Calculated properties

NiSi (Pnma), interstitial F, most stable site, F taken from HF with release of H2 by RPBE on rescaled r2SCAN geometries (remark: not checked against measurements) → solution energy (without zero-point energy) 3.54 eV, solution energy (with zero-point energy from r2SCAN) 3.50 eV
HfCl4 adsorbed on hydroxylated monoclinic HfO2(-111), with 2.3 terminal OH and 2.3 bridging OH per nm², coverage 0.76 per nm², intact by rev-vdW-DF2//r2SCAN+rVV10 (remark: not checked against measurements; partly dissociated, with a bond stretched by over 18%; at best metastable, as a reacted form is lower in r2SCAN+rVV10; a bond of the surface opens) → adsorption energy (negative if bound) -2.65 eV
N2H4 adsorbed on the hydroxylated (0001) surface of α-Al2O3, with 15.3 bridging OH groups per nm², non-dissociative adsorption, θ = 0.73 nm⁻² by RPBE-D3//r2SCAN+rVV10 (remark: not checked against measurements) → adsorption energy (negative if bound) -0.63 eV
the aqueous equilibrium [Ru(H2O)6]²⁺ + C3H4N2 ⇌ [Ru(C3H4N2)(H2O)5]²⁺ + H2O, ligand, in any protonation state: imidazole by r2SCAN-D4/SMD//B3LYP-D4 with 12 explicit outer waters (remark: the same calculation in ωB97M-V/SMD missed its lab check; the method's mean absolute error on like measurements is 1.9 log units; a structure keeps a stray imaginary mode) → log10 of the binding constant at 25 °C 11.1
clean Si(111)-2×2 with adatoms, reaction NH3(g) → NH2* + H* (dissociative adsorption; NH2 goes to the Si adatom and H to the Si rest atom) at an adatom and the nearest rest atom (bare Si and bare Si), simulation box cross-sectional area: 1.54 nm2 by transition-state theory on HSE06-D3(BJ)//r2SCAN+rVV10 (remark: r2SCAN+rVV10 missed its lab check on barriers; a spin crossing wasn't calculated) → log10 of the rate of crossing the barrier in s⁻¹ (from the gas at 1 Torr, per free site, 400 °C) 4.5, log10 of the rate of crossing the barrier in s⁻¹ (from the gas at 1 Torr, per free site, 600 °C) 4.0, log10 of the rate of crossing the barrier in s⁻¹ (from the gas at 1 Torr, per free site, 800 °C) 3.7, log10 of the rate of crossing the barrier in s⁻¹ (from the gas at 1 Torr, per free site, 1000 °C) 3.5
unimolecular decomposition of GaFCl(g) to GaF(g) and Cl(g) by B2GP-PLYP-D3(BJ)//ωB97X-D3(BJ) (remark: not checked against measurements) → bond dissociation energy at 0 K 1.85 eV
thiophene adsorbed on amorphous SiO2 with 4.1 Si-CH3 per nm², coverage 0.69 per nm², intact by rev-vdW-DF2//r2SCAN+rVV10 (remark: not checked against measurements; one small patch, and a learned potential made the glass) → adsorption energy (negative if bound) -0.52 eV
(110) surface of germanium with every outermost atom terminated by a single hydrogen atom, etch step (*Ge)(*GeH)2GeH + HF(g) + NH3(g) → (*Ge)(*GeH)2GeF + H2(g) + NH3(g) (HF replacing H, with NH3 as the proton's relay), simulation box with 1.36 nm² in-plane area by HSE06-D3(BJ)//r2SCAN+rVV10 with a ωB97M-V cluster correction (remark: r2SCAN+rVV10 missed its lab check on barriers) → activation barrier (from the adsorbed state) 1.67 eV, transition-state energy (relative to the separated reactants) 0.86 eV, reverse barrier (from the adsorbed products) 1.49 eV
amorphous InGaZnO4 of low density (5.53 g/cm³), In atom (bonded to 6 O; 3.85 Å from the defect) at an O vacancy holding two H (charge 0; as two H on metals; the missing O was bonded to 1 In, 1 Ga and 1 Zn; nearest metals Zn at 2.6 Å, In at 2.6 Å, Ga at 2.7 Å, Zn at 2.9 Å and Zn at 3.2 Å) by r²SCAN (remark: such values missed their lab check, which had only other elements; a learned potential made the glass) → quadrupole coupling C_Q of ¹¹⁵In -218 MHz, field-gradient asymmetry η 0.54
β-silicon nitride, interstitial C, total magnetization (μB): 1 for q = +3, 0 for q = +2, metastable minimum for q = +2 by DD-r2SCAN (remark: such barriers missed their lab check, and real ones can be far lower) → Marcus capture barrier (electron capture at charge +3) 2.45 eV, classical capture barrier from the configuration-coordinate curves (hole capture at charge +2) 0.04 eV, Marcus capture barrier (hole capture at charge +2) 0.04 eV
W-W contact between bcc (110) faces with interfacial Cl at 7 at/nm², sequence from the lowest layer up, close-packed atomic rows parallel to each other by PBEsol (remark: the same calculation in r2SCAN missed its lab check; an idealized interface; a lower structure may exist) → work of separation (at the weakest cut) 2.40 J/m²
ferroelectric o-phase (Pca21) Hf0.5Zr0.5O2 (001) layer between two grounded Mo (110) contacts, 8 cation planes thick, ordered alloy, bcc Mo strained to fit the film, abrupt single-domain model, polarization counted from cubic fluorite, with W in place of all the outermost cations and 1 O added for each outermost cation at its top interface, polarized toward the top interface by PBEsol with a finer k-mesh on r2SCAN+rVV10 geometries (remark: the same calculation in HSE06 missed its lab check) → electron barrier (interface that the polarization points away from) 1.42 eV, electron barrier (interface that the polarization points toward) 1.16 eV, hole barrier (interface that the polarization points away from) 2.62 eV, hole barrier (interface that the polarization points toward) 2.89 eV